Calculations on Pt3Rh6Se16 (space group P-1) with r2SCAN+rVV10 yield a B0 of 72 GPa.
Calculations on TiNi5Pt5ZnAl8 (space group I-4) with r²SCAN yield a B0 of 189 GPa.
With r²SCAN, we obtain for Sc2ZrTlP2S2 (space group P63/mmc) a B0 of 79 GPa.
Calculations on MgV10Cu7 (space group C2/m) with r²SCAN yield a B0 of 141 GPa.
Calculations on Nd3AlBr3 (space group Pm-3m) with r2SCAN+rVV10 yield a B0 of 50 GPa.
Calculations on Sr2ThIr8PbGe6Si2 (space group P4/mmm) with r²SCAN yield a B0 of 125 GPa.
Calculations on Zr3Co4Si4 (space group Immm) with r²SCAN yield a B0 of 169 GPa.
Calculations on Hf2SiN4 (space group Fd-3m) with PBEsol yield a B0 of 246 GPa.